Computed values

crystal	space group	theory	DOS within ~0.4 eV of EF [states/eV per atom]
Nb3CN2	P21, monoclinic	GGA-PBEsol	0.343